Simulation summary

compound  symmetry  case  theory  remark  electron affinity (EA) [eV]
(100)-oriented HfLa2Se5 surface  Pnma  HfSe termination above 2 Se, from the bulk band edges  hybrid DFT (HSE06)  -  4.3
(010)-oriented CdGeAsP surface  Cc  CdAs termination above Ge, from the bulk band edges  DFT (r2SCAN)  -  4.5
Zr2Ni2GaBi  I-42d  (001) surface, ending in 2 Ni over Zr, from the bulk band edges  hybrid DFT (HSE06)  -  3.7
(0001)-oriented BaNb2O11P2 surface  R-3c  a half-occupied layer of Ba termination above O, from the bulk band edges  hybrid DFT (HSE06)  -  2.0
(100)-oriented Mg2BaF6 surface  P4/mmm  a half-occupied layer of BaF2 termination above Mg2F4, from the bulk band edges  DFT (r2SCAN)  -  -0.2
(110)-oriented Zn8Se7S surface  F-43m  Zn4Se3S termination above Zn4Se4, from the bulk band edges  hybrid DFT (HSE06)  -  3.8
(001)-oriented V2CaO4 surface  P2_1/c  Ca termination above O, from the bulk band edges  r2SCAN+U  -  1.6
(001)-oriented GaAsO4 surface  C222_1  a half-occupied layer of Ga termination above O, from the bulk band edges  DFT (r2SCAN)  -  4.8
double perovskite Ba2MgWO6  Fm-3m  (110) surface, ending in 2 O over Ba2MgWO2, from the bulk band edges  DFT (r2SCAN)  -  2.9
(013)-oriented CaBa2F6 surface  Immm  F termination above 2 F, from the bulk band edges  DFT (r2SCAN)  -  0.5
(010)-oriented Hg2(H4TeO6)(H6TeO6)·2H2O surface  P-1  O termination above H (out of HO), H, O (out of HO), O, H (out of HO), H2Te, O (out of HO) and O, from the bulk band edges  r2SCAN+rVV10  -  3.1
(0001)-oriented V2Zn2BaO8 surface  P-3  a half-occupied layer of Ba termination above 3 O, from the bulk band edges  DFT (r2SCAN)  -  1.2
YRhO3  Pnma  (001) surface, ending in 2 O over O, from the bulk band edges  hybrid DFT (HSE06)  -  3.1
(100)-oriented TeSeO surface  P2_1/m  Se termination above O, from the bulk band edges  hybrid DFT (HSE06)  -  4.1
(11-1)-oriented W2NdKO8 surface  C2/m  O termination above O, from the bulk band edges  hybrid DFT (HSE06)  4f levels left out  3.0
(101)-oriented Rh2SrF11 surface  I4/mcm  F termination above F, from the bulk band edges  DFT (r2SCAN)  -  7.8